Computed values

BeMgGeTe4 in I-4 by GGA-PBEsol => bulk modulus 33 GPa